Sb₂STe₂ (P1̄), S_Sb⁰ (next to 2 S and 4 Te), periodic cell with 30 atoms / rev-vdW-DF2 / calculated energy gap between occupied and unoccupied states: 0.000 eV
Na2Al2SSe3 (C2), Sb substituting for S, 1 in 6 / DD-r2SCANH / calculated energy gap between occupied and unoccupied states: 2.364 eV / total magnetic moment per cell: 1 μB / maximum atom-resolved spin moment: 0.530 μB